{"compound": "(23-1) Mg8Hg3CdSe12 surface", "space_group": "No. 1", "method": "r2SCAN", "surface energy [J/m²]": 0.4}
{"compound": "(10-11) Li3AgSn surface", "space_group": "No. 160", "method": "r2SCAN+rVV10", "surface energy [J/m²]": 0.8}
{"compound": "(110) CrSnSbO6 surface", "space_group": "No. 102", "method": "r2SCAN+U", "surface energy [J/m²]": 1.4}
{"compound": "(10-17) MgSn(BO3)2 surface", "space_group": "No. 148", "method": "r2SCAN+rVV10", "surface energy [J/m²]": 1.3}